Calculated properties

orthorhombic NiRhGe2 (Pmc21) by r2SCAN → ρλ figure of merit along the worst transport axis 28.7 ×10⁻¹⁶ Ω m²
trigonal TaNb3C2As2 (P3m1) by r2SCAN → ρλ figure of merit along the worst transport axis 13.8 ×10⁻¹⁶ Ω m²